Simulation summary

[r²SCAN with HSE06 band edges] ScAl7N8 (Cm), K on Sc's site, an ordered alloy (remark: a further charge may be stable): most positive stable charge state = 0.00 e, lower end of the stable charge-state range = -2 e
[dielectric-dependent range-separated hybrid r²SCAN] Sb-for-S substitution in a freestanding 1T-phase PtS2 monolayer: maximum stable charge state = 1 e, lowest accessible stable charge state q = -1 e
[r²SCAN+rVV10 with HSE06 band edges] cristobalite-like GeSe2 (I-42d), interstitial Pt (remark: a lower state may be missing; a further charge may be stable): most positive stable charge state = 2 e, lower end of the stable charge-state range = -2 e
[r²SCAN+rVV10 with HSE06 band edges] MgZnSe2 (P-4m2), Si on Zn's site, an ordered alloy (remark: a further charge may be stable): most positive stable charge state = 2 e, lower end of the stable charge-state range = 0.00 e
[r²SCAN with HSE06 band edges] zinc-blende ZnS, Te(S): most positive stable charge state = 1 e, lower end of the stable charge-state range = 0.00 e
[r²SCAN+rVV10 with HSE06 band edges] rock-salt PbSe (Fm-3m), interstitial K (remark: a lower state may be missing; the guest may have taken a host atom's site; this method missed its lab check): most positive stable charge state = 1 e
[DD-RSH-CAM] InAl3P4 (P-43m), Ge(P), ordered alloy (remark: this method missed its lab check): most positive stable charge state = 1 e, lower end of the stable charge-state range = -1 e
[HSE06] In3AlAs4 (P-43m), Be on Al's site, an ordered alloy (remark: not checked against measurements): most positive stable charge state = 0.00 e, lower end of the stable charge-state range = -1 e